{"compound": "La4Mg", "space_group": "I4/mmm", "method": "r²SCAN", "incompressibility [GPa]": 27}
{"compound": "monoclinic Zr3Au2Ga4", "space_group": "#12", "method": "r²SCAN", "incompressibility [GPa]": 126}
{"compound": "monoclinic Sc2WRuC3", "space_group": "#8", "method": "r²SCAN", "incompressibility [GPa]": 182}
{"compound": "orthorhombic V5P2N", "space_group": "#55", "method": "r²SCAN", "incompressibility [GPa]": 235}
{"compound": "hexagonal Ba5Ga5Pb", "space_group": "#187", "method": "r²SCAN", "incompressibility [GPa]": 32}
{"compound": "Rh4PdPt5", "space_group": "P4/mmm", "method": "r²SCAN", "incompressibility [GPa]": 244}
{"compound": "tetragonal BaZnPF", "space_group": "#129", "method": "r²SCAN", "incompressibility [GPa]": 60}
{"compound": "monoclinic ScNbSi2", "space_group": "#13", "method": "r²SCAN", "incompressibility [GPa]": 148}